Simulation summary

InGaZnO4 in the R3m structure with 11.1% Hf occupancy of the Zn positions (dopant density 1.4×10²¹ cm⁻³), crystal with separate Ga and Zn layers, neutral dopants in a periodic supercell, undoped r2SCAN lattice parameters, without SOC by HSE06 on r2SCAN geometries (remark: this method missed its lab check) → Fermi level above the valence band edge 4.827 eV, rise of the absorption edge 1.839 eV, optical effective mass of the electrons 0.596 m_e, unscreened plasma energy 2.51 eV
silicon carbide in P63mc, #186, Si-site Al at the Si-core 90° partial (Shockley type, basal plane), 4H polytype, Burgers vector 1/3⟨1-100⟩, line along ⟨11-20⟩, glide plane (0001), core structure: glide set, with the double-period reconstruction, one defect per 12.3 Å of line by HSE06 on r2SCAN geometries (remark: the same calculation in r2SCAN missed its lab check in Si) → binding energy to the dislocation (positive if they attract, Fermi level 0.6 eV above the valence band) 1.80 eV, binding energy to the dislocation (positive if they attract, Fermi level 2.91 eV above the valence band) 0.59 eV
amorphous Si3N4 with surface densities of 4.3 NH2 and 4.3 NH per nm², reaction iPrOH → OiPr* + H* (by O-H scission, opening one of the surface's Si-N bonds; iPrOH = isopropanol), supercell area of 1.16 nm² by rev-vdW-DF2//r2SCAN+rVV10 (remark: r2SCAN+rVV10 missed its lab check on barriers; its edge-sharing tetrahedra may be unusually reactive; one patch of a glass that a learned potential made; the slab has a lower form) → activation barrier (from the adsorbed state) 1.27 eV, transition-state energy (relative to the separated reactants) 0.42 eV
the gas-phase dissociation NiI(NH2)⁺ (rearranged) → Ni(NH2) + I⁺ by ωB97M-V//ωB97X-D3(BJ) (remark: not checked against measurements; includes a large, rough spin-orbit shift; a ground state's spin is unsure) → dissociation energy at 0 K 4.22 eV
non-crystalline In–Ga–Zn oxide with [In]:[Ga]:[Zn] = 1:1:4, Ga atom (neighbours O at 1.83, 1.83 and 1.87 Å; nearest metal Zn at 2.88 Å; 1.66 Å from the defect) with the most spin in its sphere at an O vacancy (charge +1; the missing O was bonded to 1 Ga and 2 Zn; nearest metals Ga at 1.7 Å, Zn at 1.9 Å, Zn at 2.8 Å, Ga at 3.3 Å and Zn at 3.4 Å) by LAK on r2SCAN geometries (remark: a learned potential made the glass; this form is never the stable one in HSE06) → net s spin on the atom (in its PAW sphere) 0.067 electrons, net p spin on the atom (in its PAW sphere) 0.090 electrons, net d spin on the atom (in its PAW sphere) 0.009 electrons
splitting of chemisorbed Co(CH2CHCH2) into a cobalt adatom and adsorbed CH2CHCH2 on Co(0001) by optB88-vdW//rev-vdW-DF2 (remark: the same calculation in rev-vdW-DF2 missed its lab check; no saddle, as the path falls straight to the products) → energy of the proposed path's top above the adsorbed reactant 0.33 eV
a-TiO2 with a surface OH coverage of 4.1 per nm², reaction O-H* + Ru(EtCp)2 → O-Ru(EtCp)* + EtCpH (Ru(EtCp)2 = bis(ethylcyclopentadienyl)ruthenium) at a full inhibitor layer of aniline (bound by aniline + OH* → C6H6N* + H2O; 2.7 per nm²), less one molecule per cell,, 1.46 nm² surface unit cell, gas-phase pressure of 10 Pa by transition-state theory on rev-vdW-DF2//r2SCAN+rVV10 (remark: not checked against measurements; an unconfirmed saddle; one patch of a glass that a learned potential made; with estimated vibrations) → Arrhenius activation energy of the reaction from the adsorbed state (250 °C) 1.78 eV, log10 of the rate constant of the reaction from the adsorbed state in s⁻¹ (250 °C) -3.1, log10 of the reverse rate constant in s⁻¹ (250 °C) 4.5, log10 of the reaction probability per collision (250 °C) -12.8
gaseous Zr(NMe2)(OH)⁻, doublet, anion of: (dimethylamido)(hydroxo)zirconium by ωB97X-D3(BJ) → Zr-N distance 2.082 Å, Zr-O distance 1.985 Å, N-Zr-O angle 141 degrees
single Ir atom on suspended single-layer 1T-HfSe2 with one V_Se in the top face, adsorbed state for incidence from below by r2SCAN+rVV10 (remark: this method missed its lab check) → height above the sheet's mid-plane -1.16 Å
gas-phase negative ion formation via e⁻ + GeClI → GeCl⁻ + I by PBE0-D3(BJ)//ωB97X-D3(BJ) (remark: not checked against measurements) → thermochemical threshold energy at 0 K 1.50 eV
one Rh atom on a free-standing trigonal-prismatic (1H) NbS2 monolayer missing one S atom from its upper face, adsorbed state for incidence from below by rev-vdW-DF2 → Bader charge of Rh 0.01 e, Hirshfeld moment of Rh 0.00 μB, net spin moment 0 μB, shortest Rh-S distance 2.19 Å, shortest Rh-Nb distance 2.71 Å
hydroxylated ZrO2(-111) in the monoclinic phase, with 4.5 bridging OH/nm², reaction O-H* + MoO2Cl2 → O-MoO2Cl* + HCl at a full inhibitor layer of bis(dimethylamino)dimethylsilane (bound by SiMe2(NMe2)2 + H* → SiC4H12N* + C2H7N; 2.3 per nm²), supercell area of 1.33 nm² by optB88-vdW//r2SCAN+rVV10 (remark: not checked against measurements; an unconfirmed saddle; the reference layer relaxed to a lower form) → transition-state energy (relative to the separated reactants) 1.50 eV, activation barrier (from the adsorbed state) 1.92 eV, shift of the transition-state energy by the inhibitor (inhibited less uninhibited surface, each at its best site) 3.36 eV
cluster of 5 Pd atoms on the bare monoclinic HfO2(-111) surface, lowest total energy among the structures sampled, no cluster-surface reaction by rev-vdW-DF2 (remark: the same calculation in r2SCAN+rVV10 missed its lab check) → binding energy per atom against isolated adatoms (positive if bound) 0.69 eV, energy to detach one atom as an isolated adatom 1.08 eV, energy per atom relative to the bulk metal 1.28 eV, binding energy per atom against free atoms (positive if bound) 2.74 eV, energy to split into adsorbed clusters of 3 and 2 atoms 2.20 eV
diamond cubic silicon in Fd-3m, #227, nitrogen–gold defect pair (N_Si–Au_Si), charge 0, spin 1, about C3v symmetry, nucleus: Si with 4 Si at 2.36 Å, 5.9 Å from the atom with the most spin, mean of 3 alike by r2SCAN on HSE06 geometries (remark: the ground state is unsure) → net spin on the atom (in its Voronoi cell) 0.020 electrons
gaseous MnCp(NH2)⁻, anion of: amido(cyclopentadienyl)manganese by ωB97M-V//ωB97X-D3(BJ) → ground-state spin multiplicity 5
elementary step HCN* + * → CH* + N* on Mo3Si(110) with Si termination by harmonic transition-state theory on RPBE//rev-vdW-DF2 → log10 of the forward rate constant in s⁻¹ (200 °C) 3.9, log10 of the forward rate constant in s⁻¹ (300 °C) 5.5, log10 of the forward rate constant in s⁻¹ (400 °C) 6.7, log10 of the backward rate constant in s⁻¹ (300 °C, per site at unit coverages) 4.5, log10 of the reaction probability per collision from the gas (300 °C) -6.4
F interstitial in an amorphous In-Ga mixed oxide (In:Ga = 1:5 by moles of metal), fluoride site at q = -1, F–Ga bond lengths 1.87 and 2.16 Å, Fermi level at the CBM, referenced to ½F2 by HSE06 (remark: a learned potential made the glass; not checked against measurements; one site in one model) → formation energy (charge -1) -3.16 eV
amorphous InGaZnO4 of low density (5.24 g/cm³), O atom (of a hydroxyl; neighbours Ga at 1.88 Å (which has 4 O), Zn at 1.93 Å (4 O); H at 1.005 Å; 1.0 Å from the defect) at interstitial H (charge +1; as a hydroxyl; nearest metals Ga at 2.5 Å, Zn at 2.5 Å, Zn at 2.9 Å, In at 3.1 Å and In at 3.4 Å), 1 eV broadening, energy scale calibrated to ZnO's measured peak by LAK with a full core hole on r2SCAN geometries (remark: not checked against measurements; a learned potential made the glass) → peak cross-section of the O K-edge absorption (1st of 2 peaks) 1.19 Mb, peak cross-section of the O K-edge absorption (2nd of 2 peaks) 1.20 Mb
Ag_2 cluster on α-cristobalite SiO2(101) with 4.9 single silanols per nm², lowest total energy among the structures sampled, no cluster-surface reaction by r2SCAN+rVV10 (remark: this method missed its lab check) → binding energy per atom against isolated adatoms (positive if bound) 0.95 eV, energy to detach one atom as an isolated adatom 1.90 eV, energy per atom relative to the bulk metal 1.81 eV, binding energy per atom against free atoms (positive if bound) 1.36 eV
gas-phase dissociative electron attachment e⁻ + Te(tBu)F → TeF + tBu⁻ by r2SCAN-D4//ωB97X-D3(BJ) (remark: not checked against measurements) → thermochemical threshold energy at 0 K 2.12 eV
bare Ru(0001), reaction MoCl5 → MoCl4* + Cl* at a full inhibitor layer of (dimethylamino)trimethylsilane (bound by SiMe3(NMe2) → SiC5H14N* + ½ H2; 1.9 per nm²), 1.57 nm² cell by optB88-vdW//r2SCAN+rVV10 (remark: not checked against measurements; the inhibitors move aside, over an unknown barrier) → transition-state energy (relative to the separated reactants) -4.45 eV, activation barrier (from the adsorbed state) 0.11 eV, shift of the transition-state energy by the inhibitor (inhibited less uninhibited surface, each at its best site) 0.51 eV, reaction energy (from the separated reactants to the adsorbed products) -4.78 eV
bare W(110), ordered monolayer of the phosphonic acid C6H7O3P (R-PO(OH)2 → RPO3* + H2, R = phenyl), 3.54 molecules per nm², 1 per cell by rev-vdW-DF2 (remark: this kind of calculation missed its lab check) → monolayer thickness (from the uncoated surface's top atom to the molecules', not counting H) 7.2 Å
fluorite-type PtAl2 in Fm-3m, r2SCAN structure by LAK + Boltzmann transport with a constant mean free path (remark: the same calculation in r2SCAN missed its lab check) → ordinary weak-field Hall coefficient at 295 K (negative if electron-like) 0.517 ×10⁻¹⁰ m³/C
single Al atom on freestanding pristine monolayer InSe, at its adsorption site by r2SCAN+rVV10 (remark: the spin state depends on the k-mesh) → Hirshfeld moment of Al 0.04 μB, net spin moment 1 μB
non-crystalline In–Ga–Zn oxide with [In]:[Ga]:[Zn] = 1:3:2, Ga atom (bonded to 4 O; 3.58 Å from the defect) at an O vacancy holding two H (charge +2; as one H on metal and a hydroxyl; the missing O was bonded to 2 Ga and 1 Zn; nearest metals Ga at 1.7 Å, Zn at 1.9 Å, Ga at 2.5 Å, Ga at 3.1 Å and In at 3.5 Å) by r²SCAN (remark: not checked against measurements; a learned potential made the glass; without the cell's charged background, about 0.2 eV higher per unit of positive charge; with the core hole its sign may differ) → initial-state Ga 1s binding-energy shift (relative to its element's mean in the defect-free film) 0.12 eV, initial-state Ga 1s binding-energy shift (relative to the same atom without the defect) -0.13 eV
180° polarization domain wall with (110) as its wall plane in ferroelectric tetragonal KNbO3, εxx = εyy = -3%, polar axis along z by LDA on r2SCAN+rVV10 geometries (remark: not checked against measurements; the path didn't fully converge; may not be converged with the cell's length) → barrier for the whole wall to move one step 211.6 mJ/m²
perovskite SrTiO3 with 1 Ga for Ti and 1 F for O in 8 formula units, lowest arrangement found, stress-free, space group Pm by r2SCAN+rVV10 (remark: not checked against measurements; its symmetry isn't settled) → largest displacement of O from its ideal site 0.21 Å, largest displacement of F from its ideal site 0.20 Å
clean Mo(110), O atom (bonded to C, and to Mo of the surface) of intact adsorbed tricarbonyl(2,3-dimethylbutadiene)ruthenium, adsorption density 0.89 nm⁻² by r2SCAN ΔSCF on r2SCAN+rVV10 geometries (remark: not checked against measurements; at best metastable, as a reacted form is lower) → core-level O 1s binding-energy shift (relative to O bonded to C in gaseous Ru(dmbd)(CO)3, after adding the adsorbate-free surface's work function) -3.79 eV, initial-state part of the O 1s shift (relative to O bonded to C in gaseous Ru(dmbd)(CO)3, after adding the adsorbate-free surface's work function) -0.68 eV, final-state (screening) part of the O 1s shift (relative to O bonded to C in gaseous Ru(dmbd)(CO)3, after adding the adsorbate-free surface's work function) -3.11 eV
TiN(111), with a full layer of O in the places of the next N, and H on one O in three, reaction O-H* + MoO2Cl2 → O-MoO2Cl* + HCl, 0.93 nm² cell by r2SCAN+rVV10 → H-Cl distance at the transition state (a bond that the reaction forms) 1.35 Å, Mo-O distance at the transition state (a bond that the reaction forms) 1.94 Å, O-H distance at the transition state (a bond that the reaction breaks) 1.56 Å, Mo-Cl distance at the transition state (a bond that the reaction breaks) 3.09 Å, lower bound on the transition state's imaginary frequency 58 cm-1, zero-point correction to the transition-state energy (relative to the separated reactants) -0.09 eV
germanium, substitutional Gd by HSE06 (remark: this method missed its lab check) → lowest stable charge -1 e
HgBr2(s), molecular crystal, space group Cmc21, 2 formula units per primitive cell by rev-vdW-DF2 (remark: this method missed its lab check on differences between like compounds; melting and decomposition are ignored; this functional's sublimation energies depend on the pseudopotentials) → log10 of the vapor pressure in Pa (25 °C) -1.0, log10 of the vapor pressure in Pa (75 °C) 1.0, log10 of the vapor pressure in Pa (125 °C) 2.4, log10 of the vapor pressure in Pa (175 °C) 3.6, sublimation temperature at a vapor pressure of 1 Torr 386 K
isolated slab with 6 metal-atom layers built from bulk ferroelectric Pca21 HfO2 in the (001) orientation, c polar, 52 Å² 1×2 cell, 2 × (OH⁻ on the P+ surface, H⁺ on the P− surface), 2 Sm replacing Hf in the outermost cation layer at P−, 1 oxygen vacancy per cell by PBEsol on r2SCAN+rVV10 geometries (remark: the same calculation in r2SCAN+rVV10 missed its lab check; the doped film is only metastable with the dopants in the middle) → segregation energy from the film's middle (negative if favorable) -0.340 eV per Sm